Simulation summary

Within SCAN+rVV10, HfGeSe₄ (space group I4₁/a) (+2.4% strain along [100], no Poisson relaxation) is found to have a density of states N(E) averaged over approximately EF ± 0.4 eV of 0.271 states/eV per atom.
Within revPBE0+SOC, Al₄GaN₅ (space group Immm) (under biaxial strain of -2.4% in the (001) plane) is found to have a computed energy gap of 5.49 eV.
delafossite YCuO₂ (space group R3̄m) (under biaxial strain of +2% in the (112̄0) plane) was studied in HSE06, where its V/N equals 15.7 A^3/atom.
zincblende ZnSe was studied in r²SCAN+D3(BJ), where its low-frequency dielectric constant equals 9.3. When it is measured, the static permittivity is 9.1 (clamped).
Within r2SCAN, TiPdB (space group P3̄m1) is found to have a ρλ along the c-axis of 77.85 10⁻¹⁶ Ω m².
Within PBEsol, ScInN₂ (space group I4₁/amd) is found to have a wavenumber of the lowest-lying optical phonon at the Brillouin zone centre (negative if imaginary) of 141.5 cm⁻¹, a mean electronic dielectric constant ε∞ of 9.489 and a n_avg (long-wavelength limit, mean over directions) of 3.080.
CdSn₃TeSSe₂ (space group Amm2) was studied in r2SCAN, where its V/N equals 28.0 A^3/atom.
Within PBEsol, Sn₄Ge₂SeTe₅ (space group P3m1) (remark: without LO-TO splitting) is found to have a highest Γ-point phonon frequency of 154 cm⁻¹.
Nb₄C₂SiSn (space group P6̄m2) was studied in WC (remark: doubtful: it includes the strain energy of another functional's geometry), where its E_form equals -0.59 eV per atom.
Within AM05, K₂MgSiS₄ (space group I4̄2m) is found to have a V/N of 23.6 A^3/atom.
Within BEEF-vdW, Sn5PbC4Ge2 (space group P1) is found to have a computed energy gap of 0.00 eV.
NaHO (space group Cmc2₁) was studied in HSE06, where its computed energy gap equals 5.31 eV.